[GLLB-SC] ordered Cd0.5Zn0.5Te (#115), ε_[110] = +1%, uniaxial: hole effective mass m_h* harmonically averaged over directions = 0.221 m_e
[PBEsol] NaHg2GaO4 (#121): V/N = 15 Å³/atom
[r²SCAN] Ti2Nb4Mo8AlAg (#12): a-axis lattice constant = 14.95 angstrom, lattice parameter b = 4.507 angstrom, length of lattice vector c = 7.815 angstrom, ρ_calc = 8.771 g/cm^3, mean distance to the closest neighbouring atom = 2.714 angstrom, cell angle beta (conventional cell) = 99.88 degrees
[HSE06] V4CuTe8 (F-43m): theoretical band-gap energy = 0.0 eV
[PBEsol] LaAu2PdGa2 (#164): formation energy per atom = -0.7 eV per atom
[r²SCAN] Sr2CoGe (R3m), +2% uniaxial strain along [0001]: V/N = 31 Å³/atom
[WC] TaMoNiGa5 (#25): density of states within about 0.2 eV of the Fermi energy = 0.466 states/eV per atom
[MACE-MPA-0+D3(BJ) (machine-learned potential)] K4SnPb3Br12 (#87): formation energy per atom = -1.5 eV per atom
[LDA] Cs3Cl2Br (#187), ε_[0001] = +0.8%, uniaxial: V/N = 40 Å³/atom
[r²SCAN] Co2InAg3Ru4 (#38), with the lattice vectors of Co2InAg3Cu4: mean distance to the closest neighbouring atom = 2.608 angstrom, ⟨d⟩ from the Ru site to its 13 NNs = 2.724 angstrom
[HSE06] ordered Cd0.2Hg0.8S0.4Se0.6 (#44): theoretical band-gap energy = 0.3 eV
[MACE-MPA-0 (machine-learned potential)] TaPd5Zn4 (#123): lowest Γ-point phonon frequency excluding acoustic modes (imaginary reported as negative) = 46.22 cm^-1
[optPBE-vdW] Pb2MgSTeSe (#8): hole effective mass m_h* harmonically averaged over directions = 0.273 m_e
[MACE-MPA-0+D3(BJ) (machine-learned potential)] ordered AlP0.6As0.4 (#5): lowest Γ-point phonon frequency excluding acoustic modes (imaginary reported as negative) = 125.4 cm^-1
[PET-OMat-S+D3(BJ) (machine-learned potential)] SnF4 (#15), under 1 GPa: lowest Γ-point phonon frequency excluding acoustic modes (imaginary reported as negative) = 110.9 cm^-1
[r²SCAN] W3Se4 (#148): formation energy per atom = -0.4 eV per atom